formula	space group	method	remark	formation enthalpy [eV per atom]
tetragonal AgAlMg<sub>2</sub>Se<sub>4</sub>	I-42m	r²SCAN	-	-1.11
rhombohedral O<sub>6</sub>PbSc<sub>2</sub>Sn	R3	LAK	doubtful: it includes the strain energy of another functional's geometry	-2.76
cubic Br<sub>6</sub>Cs<sub>2</sub>GaNa	Fm-3m	PET-OMat-S (machine-learned potential)	-	-1.49
tetragonal Br<sub>4</sub>Cs<sub>2</sub>I<sub>2</sub>Ti	I4/mmm	r²SCAN+D3(BJ)-ATM	-	-1.82
orthorhombic BiCuRb<sub>2</sub>	Cmcm	PET-OMat-S (machine-learned potential)	-	-0.19
orthorhombic ordered Cs<sub>0.5</sub>Rb<sub>0.5</sub>SnF<sub>3</sub>	Amm2	PET-MAD-S 1.6 (machine-learned potential)	-	-2.71
monoclinic ordered MgTe<sub>0.5</sub>S<sub>0.5</sub>	Cm	PET-MAD-S 1.6 (machine-learned potential)	-	-1.33
monoclinic HgLi<sub>2</sub>SSe<sub>3</sub>Si	Cm	PET-MAD-S 1.6 (machine-learned potential)	-	-0.89
monoclinic C<sub>2</sub>Ge<sub>3</sub>Pb<sub>5</sub>	Cm	r²SCAN	-	0.77
tetragonal Ir<sub>3</sub>Li	P4/mmm	SevenNet-l3i5 (machine-learned potential)	-	0.02
tetragonal Ni<sub>2</sub>Ta<sub>5</sub>	I4/mmm	HSE06	-	-0.12
monoclinic Cl<sub>6</sub>InK<sub>2</sub>Tl<sub>3</sub>	C2	HSE06	-	-1.37
orthorhombic Ge<sub>6</sub>Hf<sub>2</sub>Ti	C222	r²SCAN	-	-0.40
tetragonal CoMoPt<sub>2</sub>	P4/mmm	AM05	doubtful: it includes the strain energy of another functional's geometry	-0.18
trigonal AlC<sub>2</sub>Ta<sub>2</sub>Zr<sub>3</sub>	P3m1	PBEsol	-	-0.51
Ta3VC4	Pm-3m	HSE06	-	-0.66